Calculated properties

## Ba1 Ca1 O8 W2 in I-4
mTASK results
remark: doubtful
direction-averaged hole mass m_h (harmonic mean): 2.629 m₀

## In1 Lu1 O6 Zn3 in R3m
r2SCAN+D3(BJ)-ATM results
direction-averaged hole mass m_h (harmonic mean): 1.165 m₀